Within LAK, CsCl-type LiAg (Pm-3m) (r2SCAN structure) is found to have an average carrier speed at the Fermi level of 11.9 ×10⁵ m/s.
Within HSE06 on r2SCAN geometries, an O atom (neighbours Ga at 1.89 Å (which has 4 O), Ga at 2.02 Å (5 O), In at 2.14 Å (5 O), In at 2.57 Å (5 O), In at 2.60 Å (6 O); 2.68 Å from the defect) at an O vacancy holding one H (charge -1; as H on metal; the missing O was bonded to 4 In; nearest metals In at 2.0 Å, In at 2.1 Å, In at 2.2 Å, In at 2.8 Å and Ga at 3.3 Å) in amorphous In-Ga mixed oxide with a molar In-to-Ga ratio of 1:2 (remark: such values missed their lab check; a learned potential made the glass; metals trap two of the electrons, and in HSE06 such forms are almost never as stable as charge +1) is found to have an oxygen-17 quadrupolar coupling C_Q of 2.78 MHz and an electric field gradient asymmetry parameter of 0.37.
Within r2SCAN-D4//ωB97X-D3(BJ), the gas-phase dissociative electron attachment e⁻ + IrMe(CO)3 → Ir(CO)3⁻ + CH3 (remark: not checked against measurements) is found to have a reaction threshold energy from thermochemistry at 0 K of -0.15 eV.
An S atom (in C2H7HfO2S; bonded to H and Hf; accepting an H bond from O) of the adsorbed product of the step O-Hf(OMe)3* + H2S → O-Hf(OMe)2(SH)* + MeOH (earlier: Hf(OMe)4 monomer binds at O-H and loses OMe as MeOH) on α-cristobalite SiO2(101) with 4.9 single silanols per nm² (coverage 0.61 per nm²) was studied in PBEsol ΔSCF on r2SCAN+rVV10 geometries (remark: not checked against measurements; the product may have lower forms), where its shift in S 2p3/2 core ionisation energy relative to sulfur attached to 2 H in H₂S gas equals -2.15 eV.
A H–C defect pair (Hᵢ–C_B) in boron nitride (#216) (charge 0, atom: N with 1 C at 1.48 Å and 3 B at 1.53 to 1.60 Å, 1.5 Å from the defect) was studied in r2SCAN ΔSCF (remark: such values missed their lab check), where its change in nitrogen 1s binding energy from its perfect-crystal value equals 0.92 eV, its initial-state N 1s binding-energy shift with respect to the pristine crystal equals 1.00 eV and its final-state contribution to the N 1s core-level shift relative to the perfect crystal equals -0.08 eV.
a single La atom inserted into an organosilicate glass network (SiCOH) with a 2:3 ratio of methyl groups to Si atoms (Fermi level at mid-gap) was studied in HSE06 on r2SCAN geometries (remark: not checked against measurements; the glass is a bond-switching model; a higher charge may be more stable), where its minimum-energy charge state q equals 1 e.
An O atom (neighbours Zn at 1.91 Å (which has 3 O), Ga at 2.00 Å (5 O), In at 2.20 Å (7 O), In at 2.55 Å (5 O); 2.71 Å from the defect) at an O vacancy holding one H (charge -1; as H on metal; the missing O was bonded to 3 In; nearest metals In at 1.9 Å, In at 2.2 Å, In at 2.4 Å, In at 2.5 Å and Ga at 3.6 Å) in amorphous In-Ga-Zn-O (In:Ga:Zn = 5:1:6) was studied in HSE06 on r2SCAN geometries (remark: such values missed their lab check; a learned potential made the glass; it may ionize in a larger cell; metals trap two of the electrons, and in HSE06 such forms are almost never as stable as charge +1; includes a lasting rearrangement of the glass), where its oxygen-17 quadrupolar coupling C_Q equals -2.13 MHz and its electric field gradient asymmetry parameter equals 0.37.
An O atom (of a hydroxyl; neighbours Zn at 1.98 Å (which has 4 O), In at 2.16 Å (5 O), Zn at 2.33 Å (4 O); H at 1.014 Å; 1.01 Å from the defect) at an O vacancy holding two H (charge +2; as one H on metal and a hydroxyl; the missing O was bonded to 1 In and 2 Zn; nearest metals Zn at 1.9 Å, In at 2.2 Å, Zn at 2.4 Å, In at 3.1 Å and Zn at 3.6 Å) in amorphous In-Ga-Zn-O (In:Ga:Zn = 2:1:3) was studied in LAK ΔSCF on r2SCAN geometries (remark: a learned potential made the glass; without the cell's charged background, about 0.2 eV higher per unit of positive charge), where its O 1s core-level shift (CLS) from the mean O binding energy in the pristine film equals 1.25 eV.
a C dangling bond back-bonded to three Si atoms near the interface of SiO₂ on the polar faces of 4H-SiC (model 2) (0.9 Å into the 4H-SiC from interface 2, the C face, (000-1), of 4H-SiC against SiO2) was studied in TASK (remark: one site in one model; one charge is only metastable; the same calculation in HSE06 failed its lab check), where its +1/0 trap level above the valence band edge of 4H-SiC equals -0.42 eV.
The reaction SiH4 → SiH3* + H* on Ge(100)-p(2×2) (bare surface, buckled dimers) (1.28 nm² cell) was studied in rev-vdW-DF2//r2SCAN+rVV10 (remark: not checked against measurements), where its final-state energy with products adsorbed, relative to reactants at infinite separation equals -1.17 eV.
Within B2GP-PLYP-D3(BJ)//ωB97X-D3(BJ), the gas-phase dissociative ionization e⁻ + CF2=CFCH=CH2 → CF2CFCHCH⁺ (rearranged) + H + 2 e⁻ (parent molecule: 1,1,2-trifluoro-1,3-butadiene) (remark: this method's mean absolute error is over its lab check's limit) is found to have a reaction threshold energy from thermochemistry at 0 K of 11.91 eV.
S adatom defect on a suspended 1T-ZrS₂ monolayer was studied in r2SCAN+rVV10 with spin–orbit coupling (remark: one charge is never the lowest in HSE06 (negative U); such values missed their lab check), where its (+/2+) thermodynamic transition level above the valence band edge equals 0.05 eV, its (+/2+) thermodynamic transition level below the conduction band edge equals 1.45 eV, its position of the +2/+1 defect transition level relative to E_vac equals -6.71 eV, its (0/+) thermodynamic transition level above the valence band edge equals -0.13 eV, its (0/+) thermodynamic transition level below the conduction band edge equals 1.63 eV and its position of the +1/0 defect transition level relative to E_vac equals -6.89 eV.
the 180° domain wall on (21-30) in wurtzite ZnO (an IDB* with a kink every 2½ cells, whose step moves those kinks, at +4% biaxial strain across the polar axis) was studied in r2SCAN+rVV10 (remark: not checked against measurements), where its σDW equals 146.4 mJ/m², its Ea for one-step motion of the whole domain wall, per unit area equals 42.5 mJ/m², its electric field at which the barrier to whole-wall motion vanishes at 0 K equals 8.9 MV/cm and its polarization difference across the domain wall equals 133.6 μC/cm2.
Within r2SCAN+rVV10//rev-vdW-DF2, the reaction Si3H8* → SiH3SiH2* + SiH3* on Si-terminated C54-TiSi2(111) precovered with 8.8 Si per nm² (1.36 nm² cell) (remark: not checked against measurements) is found to have a reaction energy with each species adsorbed separately of -1.06 eV.
hcp Ru (202̄3)[12̄10] symmetric tilt grain boundary was studied in PBEsol (remark: not checked against measurements), where its work of separation per unit area equals 5.22 J/m^2.
one excess Sn atom in hydrogenated a-SiN at 20 at.% H (charge +3, Fermi level at mid-gap, mean over cells' lowest sites) was studied in r2SCAN+rVV10 on r2SCAN geometries (remark: not checked against measurements; the glass is a bond-switching model; charge or spin leaves the guest in some cells; the guest binds to a flaw of the glass in some cells), where its solution energy referenced to bulk Sn equals 5.26 eV and its formation energy with μ_Sn set to the energy of an isolated Sn atom equals 1.87 eV.
Within r2SCAN+rVV10, the reaction Ru(tmm)(CO)3 → Ru(tmm)(CO)2* + CO (Ru(tmm)(CO)3 = tricarbonyl(trimethylenemethane)ruthenium) at a full inhibitor layer of (dimethylamino)trimethylsilane (bound by SiMe3(NMe2) + H* → SiC3H9* + C2H7N; 3.4 per nm²), less one molecule per cell, on amorphous TiO₂ film surface with an areal OH density of 4.1/nm² (1.46 nm² cell) (remark: one patch of a glass that a learned potential made) is found to have a TS bond length of the reacting Ru–O pair of 2.75 Å and a TS bond length of the reacting Ru–C pair of 2.60 Å.
Within B2GP-PLYP-D3(BJ)//ωB97X-D3(BJ), the gas-phase dissociative ionization e⁻ + AlMe2(Me-amd) → AlMe(Me-amd)⁺ + CH3 + 2 e⁻ (Me-amd: N,N'-dimethylacetamidinato) (remark: not checked against measurements) is found to have a reaction threshold energy from thermochemistry at 0 K of 8.45 eV.
Within optB88-vdW//PBE0-D3(BJ), the gas-phase reaction Co(tmeda)Cl2 → Co(CH3N(CH2)CH2CH2N(CH3)CH3)Cl + HCl (tmeda: tetramethylethylenediamine) (remark: not checked against measurements; a ground state's spin is unsure) is found to have an enthalpy of reaction at 298 K of 235.0 kJ mol⁻¹.
a sliding vdW homobilayer of InSe (0° twist, initial stacking AbbA BccB, final stacking AbbA CaaC) (at -1% biaxial strain, sites lettered from the bottom, anions in capitals) was studied in r2SCAN+rVV10 (remark: not checked against measurements), where its formation energy of a shear domain wall within the FK model equals 0.641 eV/nm, its tensile-type domain boundary energy (Frenkel-Kontorova) equals 1.085 eV/nm and its tensile DW width (FK model) equals 6.31 nm.
Within r2SCAN+rVV10, wurtzite AlN with Zn on 16.7% of the cation sites and Hf on 16.7% of the cation sites ((0001) film at -3% biaxial strain, one quasi-random Al32Zn8Hf8N48 cell, single domain) (remark: this method missed its lab check) is found to have a piezoelectric modulus d33,f of a laterally clamped film along the surface normal of 4.14 pm/V.
an isolated pair of neutral Mg and Cd atoms (lowest electronic state found, spin-unrestricted) was studied in scalar-relativistic r2SCAN, where its ⟨S²⟩ at 1.1 Å equals 2.05, its ⟨S²⟩ at 1.2 Å equals 2.01, its ⟨S²⟩ at 1.3 Å equals 2.01, its ⟨S²⟩ at 1.4 Å equals 2.01, its ⟨S²⟩ at 1.5 Å equals 2.01 and its ⟨S²⟩ at 1.6 Å equals 2.01.
Within rev-vdW-DF2, the elementary step HCHO* → CH₂* + O* on F-covered Ir(111) with 13.6 preadsorbed F atoms per nm² (1.03 nm² cell) (remark: the barrier may be too high, as the path starts above the reactants' lowest state) is found to have a dTS(C-O), breaking bond of 2.33 Å, a TS imaginary mode frequency with a frozen slab (absolute value) of 147 cm-1, a net QTAIM charge on the adsorbate in the transition state of -0.17 e and a ZPE(TS) − ZPE(reactant state) of -0.07 eV.
Within r2SCAN, antisite–interstitial pair (Mo_Si + Si_i) in pentamolybdenum trisilicide (#140) (lowest such form found) is found to have a relaxation volume V_rel calculated with a supercell of 128 lattice sites of 21.8 Å3.
gaseous YMeCl2 (name: dichloro(methyl)yttrium) was studied in r2SCAN-D4//ωB97X-D3(BJ) (remark: not checked against measurements), where its IP_vert equals 9.20 eV, its IE_ad equals 8.35 eV, its EA_v equals 1.20 eV, its EA_adiab equals 1.30 eV and its first VDE of the corresponding monoanion equals 1.40 eV.
Within r2SCAN, Al-terminated L12 Al3Sc(100) with one adsorbed H atom per cell (134 Å² surface cell) (remark: not checked against measurements) is found to have a fraction of reflected electrons with conserved in-plane wavevector of 0.89 and a fraction of electrons reflected into a different band of 0.10.
Within r2SCAN, an O atom (bonded to 3 In and 1 Zn; 3.60 Å from the defect) at interstitial H (charge -1; as a hydroxyl; nearest metals In at 2.6 Å, In at 2.7 Å, Ga at 2.8 Å, In at 2.8 Å and In at 3.0 Å) in a-InGaZnO₄ obtained at a quenching rate of 270 K ps⁻¹ (remark: such values missed their lab check; a learned potential made the glass; metals trap two of the electrons, and in HSE06 such forms are almost never as stable as charge +1; includes a lasting rearrangement of the glass) is found to have an oxygen-17 quadrupolar coupling C_Q of 1.90 MHz and an electric field gradient asymmetry parameter of 0.67.
Within HSE06, the Cl_O defect in a-In-Ga-Zn-O with a cation ratio of In:Ga:Zn = 2:1:2 (mean over sites, Fermi level at the conduction band minimum, against ½Cl2 and ½O2) (remark: a learned potential made the glass; not checked against measurements) is found to have an E_f (q = +1) of 1.98 eV.
Within ωB97M-V without VV10//ωB97X-D3(BJ), gaseous SnF4(AsH3) (name: (arsine)tetrafluorotin) (remark: not checked against measurements) is found to have a mean static electronic polarizability volume α′ of 10.1 Å3.
Within PBEsol + transition-state theory with r2SCAN vibrations, Si vacancy in YSi (Cmcm) (remark: the same calculation in r2SCAN missed its lab check on diffusion in compounds) is found to have a lg D of the migrating defect in the [001] direction (c axis), D in cm² s⁻¹, 300 °C of -9.3.
Mn on Ga's site at the intrinsic stacking fault on (111) in GaN (F-43m) (charge -1) was studied in r2SCAN, where its magnetic moment of Mn at the site nearest the fault plane equals 4.31 μB and its magnetic moment of Mn far from the fault equals 4.28 μB.
the aqueous cleavage of the Si-O bond of SiF3-OB(OH)3⁻ (a cluster model of borosilicate glass) by H3PO4 (3 further explicit waters, etchant at 1 mol/L, associative path) was studied in ωB97M-V/C-PCM//B3LYP-D4 (remark: this method missed its lab check; the change with temperature is unreliable), where its decadic logarithm of the Eyring–Polanyi rate per bond in s⁻¹ at 80 °C with etchant at 1 mol dm⁻³ equals 6.8 and its decadic logarithm of the Eyring–Polanyi rate per bond in s⁻¹ at 160 °C with etchant at 1 mol dm⁻³ equals 5.7.